Calculations on Fe5Mn (space group No. 216) (at 5 GPa) with DFT-PBEsol yield a magnetic moment per atom of 2.24 μB per atom. With DFT-PBEsol, we obtain for Mg2GeSiAs4 (space group No. 82) (remark: without LO-TO splitting) a maximum zone-center phonon frequency (no LO-TO splitting) of 381 cm^-1. Calculations on Hg4SeTe3 (space group R-3m) with DFT-PBEsol yield a heat of formation of -0.07 eV atom⁻¹. Calculations on ZnHgMgTe3 (space group No. 8) with DFT (r2SCAN) yield a lowest ω_opt(Γ) (< 0 if imaginary) of 30.19 cm^-1, an average lattice thermal conductivity at 300 K of 2.059 W/m-K and a κl,avg (300 K, no isotope scattering) of 2.082 W/m-K. With DFT (r2SCAN), we obtain for MoTi2Mg (space group No. 123) a volume of 17.7 Å³ per atom. Calculations on InAu2AgSb2 (space group No. 115) with r2SCAN-L yield a heat of formation of -0.02 eV atom⁻¹. Calculations on Sr2RuH6 (space group Fm-3m) (+1% biaxial strain in the (001) plane) with DFT (LDA) yield a total energy per atom referenced to zero strain of 0.776 meV/atom and a ⟨σ∥⟩ (tension positive) of 1.240 GPa. With hybrid DFT (HSE06), we obtain for RbPbSbBr6 (space group P312) a heat of formation of -1.11 eV atom⁻¹. Calculations on CaBaSe2 (space group No. 194) with HSE12+SOC yield a calculated Eg^dir of 3.589 eV. Calculations on PtCdH6 (space group No. 148) with DFT-PBEsol yield a G_VRH of 13.01 GPa, a VRH Young's modulus of 34.37 GPa, an elastic stiffness constant C11 of 57.48 GPa, an elastic stiffness constant C12 of 13.52 GPa and an elastic stiffness constant C13 of 16.35 GPa. Calculations on Sr2MgCu (space group P4mm) with DFT-PBEsol (remark: without LO-TO splitting) yield a maximum zone-center phonon frequency (no LO-TO splitting) of 221 cm^-1. With HSE06+D3(BJ), we obtain for HRhO2 (space group No. 31) a calculated bandgap energy of 2.62 eV.